r²SCAN predicts that Zn₂Rh₃Hf (P3̄m1, No. 164) has an electronic density of states N(E_F) with SO coupling of 0.28 per eV per atom and an atomization energy per atom with SOC of 4.89 eV per atom. r²SCAN predicts that AuHfB (Cmcm, No. 63) has a density of electronic states at ε_F of 0.22 per eV per atom.